{"compound": "α-Al2O3", "space_group": "R-3c", "system": "gallium–nitrogen defect pair (GaAl–NO), charge -1", "method": "r2SCAN", "remark": "such values missed their lab check, which had only other elements", "initial-state Al 2p core-level binding energy shift relative to the pristine crystal for an atom 2.2 Å from the defect center [eV]": -0.97, "initial-state Al 2p core-level binding energy shift relative to the pristine crystal for an atom 2.4 Å from the defect center [eV]": -1.01, "initial-state Al 2p core-level binding energy shift relative to the pristine crystal for an atom 2.6 Å from the defect center [eV]": -0.95, "initial-state Al 2p core-level binding energy shift relative to the pristine crystal for an atom 3.2 Å from the defect center [eV]": -0.47}
{"compound": "AlN", "system": "nitrogen vacancy (VN), charge +3", "method": "r2SCAN", "remark": "such values missed their lab check, which had only other elements", "initial-state Al 2p core-level binding-energy shift relative to the perfect crystal, averaged over 3 atoms 2.3 Å from the defect center [eV]": 2.11, "initial-state Al 2p core-level binding energy shift relative to the pristine crystal for an atom 2.6 Å from the defect center [eV]": 1.73, "initial-state Al 2p core-level binding energy shift relative to the pristine crystal for an atom 3.1 Å from the defect center [eV]": 1.48}
{"compound": "zinc-blende AlAs", "space_group": "F-43m", "system": "vacancy of As, charge +1", "method": "r2SCAN", "remark": "such values missed their lab check, which had only other elements", "initial-state Al 2p core-level binding-energy shift relative to the perfect crystal, averaged over 4 atoms 2.4 Å from the defect center [eV]": 0.81}